BiAlS3 in P2_1/m by r²SCAN → formation energy -0.82 eV per atom